DFT results

Ga2SiTe in I-42d
functional: r2SCAN+rVV10
formation energy: -0.18 eV/atom

Ca5Ta4O15 in P-3c1
functional: HSE06 hybrid DFT
formation energy: -3.14 eV/atom

KGe2V3O9 in P63/mmc
functional: r2SCAN+U
formation energy: -2.28 eV/atom

Ag2BiCuSe4 in I-4
functional: r2SCAN+rVV10
formation energy: -0.12 eV/atom

AgIn2PSe2 in I-4m2
functional: r2SCAN+rVV10
formation energy: -0.44 eV/atom

MnNi4 in I4/m
functional: r2SCAN meta-GGA
formation energy: -0.11 eV/atom

TiAs in Fm-3m
functional: r2SCAN meta-GGA
formation energy: -0.96 eV/atom
expt.: TiAs (P63/mmc): formation enthalpy -35.8 kcal/mol (298 K)

Ba3SrMo4O16 in P-4
functional: r2SCAN+U
formation energy: -2.67 eV/atom

Ti3VC4 in Cmmm
functional: r2SCAN meta-GGA
formation energy: -0.87 eV/atom

K3SbO4 in P2/c
functional: r2SCAN+rVV10
formation energy: -1.76 eV/atom

Ac2PbGe2 in Cmmm, NM calculation
functional: r2SCAN+rVV10
formation energy: -0.78 eV/atom

CsMnFeF6 in Imma
functional: r2SCAN+U
formation energy: -2.90 eV/atom